Simulation summary

| Crystal | Space group | Case | Theory | Remark | Compression modulus [GPa] | measured |
|---|---|---|---|---|---|---|
| AsMgRu | P4/nmm | - | MACE-MPA-0 (machine-learned potential) | - | 101 | - |
| Zr2WAu | Fm-3m | - | HSE12s | - | 164 | - |
| O6SnTi2 | P-31m | - | SevenNet-l3i5 (machine-learned potential) | - | 191 | - |
| NbPd3V2 | P4/mmm | - | MACE-MPA-0 (machine-learned potential) | - | 187 | - |
| PtAgCu2 | P4mm | - | EAM (force field) | doubtful: it relaxed to a cell whose proportions differ from the given one's by over 8% | 133 | - |
| ordered Cd0.5Zn0.5CuO2 | P-42m | - | PBEsol | - | 121 | - |
| Mg4RhZn | P4/mmm | - | PBEsol | - | 60 | - |
| BeCdS2Se3TeZn4 | P1 | - | MACE-MPA-0+D3(BJ) (machine-learned potential) | - | 63 | - |
| ordered Ba0.5Ca0.5MgAu2Sn | C222 | - | PBEsol | - | 67 | - |
| CsCl-type CsI | Pm-3m | under 1 GPa | PBEsol | - | 18 | CsI (CsCl structure, Pm-3m): bulk modulus = 11.9 GPa (from equation-of-state fit, high-pressure X-ray diffraction) |
| AgSeTl | Pnma | - | PBEsol | - | 54 | - |
| N2ScV | R-3m | - | PBEsol | - | 275 | - |